First-principles data

Within DFT-r2SCAN, Br-site Te (Te_Br) in cesium hexafluorobromate(V) (R-3m) (1/4 substitution) is found to have an energy of substitution of -6.34 eV.